Simulation summary

With RPBE + harmonic transition-state theory on rescaled r2SCAN geometries and vibrations, we obtain for Brᵢ diffusion in tantalum mononitride (P6̄m2) (at rest Br takes a site of N and pushes that atom out, in the fastest direction, along [001], under 1 bar each of HBr and H2, as if the solution stayed dilute and no compound formed) (remark: not checked against measurements; the small cell strains the interstitial, raising its energy; the small cell strains the saddle, raising its energy; a lower path may have been missed; reaching this path from the most stable site may cost more) a log10 permeability in atoms/(m·s) at 100 °C of -211.8, a log10 permeability in atoms/(m·s) at 400 °C of -110.1 and a log10 permeability in atoms/(m·s) at 800 °C of -62.9.